First-principles data

Formula, Case, Functional, Remark, "Integrated IR absorption intensity per cell, polarised along the surface normal [km/mol]"
α-cristobalite SiO2(101) with 4.9 single silanols per nm², "band of the antisymmetric deformation of CH3 bonded to Si (6 modes per cell) at the reacting site before the step O-SiMe3* + InMe3 → O-InMe2* + SiMe4 (earlier: SiMe3(NMe2) binds at O-H and loses NMe2 as HNMe2), 1.6 nm² cell", rev-vdW-DF2, not checked against measurements, 8.7